| crystal | space group | case | theory | remark | result |
|---|---|---|---|---|---|
| Ti$_{3}$CrN$_{4}$ | Pmmm | neutral Cr vacancy ($\mathrm{V_{Cr}}$), cell size N$_{atoms}$ = 32 | HSE | doubtful | net spin magnetisation per cell 6.01 μ_B |
| W2MoN3 | P-6m2 | C substituting for N (next to 6 W), 1 in 12 | GGA-PBEsol | - | DOS within ~0.4 eV of E$_{F}$ 0.487 states/eV per atom |
| cherepanovite (rhodium monoarsenide) | - | (100) surface, thickness t = 14.1 Å | r2SCAN+rVV10 | - | DOS within ~0.2 eV of E$_{F}$ 0.537 states/eV per atom |
| Ti3Se | I-4 | (110) surface, 14.2 Å film | GGA-PBEsol | - | computed band gap 0.00 eV |